DFT-PBE run on Si2GeO6 (C2) finished: mean distance from Ge to its 4 nearest neighbours = 1.755 Å, mean distance from Si to its 4 nearest neighbours = 1.633 Å
DFT-PBE run on MgGeO2 (P2_1/m) finished: mean distance from Ge to its 4 nearest neighbours = 2.082 Å
DFT-PBE run on HfZrGe2Si2N8 (Pm) finished: mean distance from Ge to its 4 nearest neighbours = 1.874 Å, mean distance from Zr to its 4 nearest neighbours = 2.050 Å
DFT-PBEsol run on PbGeSi4N8 (Pm) finished: mean distance from Ge to its 4 nearest neighbours = 1.834 Å, mean distance from Pb to its 4 nearest neighbours = 2.064 Å